DFT results

Task: estimate the HSE12s result for the (10-10) surface of Ag2CrO2 in P-3m1 (5.0 Å film).
Answer: calculated energy gap 0.00 eV

Q: What does SG4 give for ZnCd3Hg6S4Te6 in Pm, no. 6?
A: The V/N is 29.8 Å³ per atom.

Q: What does DFT (r2SCAN) give for Ni on the Zn site (Ni(Zn)) in zinc nitride ZnN6 in P1, no. 1 (1 of 4 replaced)?
A: The lattice parameter a is 5.876 Å, the lattice constant b is 5.915 Å, the unit cell dimension c is 7.177 Å and the volumetric strain based on volume per atom is -4.573 %.

Q: What does DFT (LDA) give for the (110) facet of Co2Ni2GeSi3 in Fmm2, no. 42 (t_film = 8.8 Å) (remark: doubtful: it includes the strain energy of another functional's geometry)?
A: The E_surf is 1.53 J/m^2.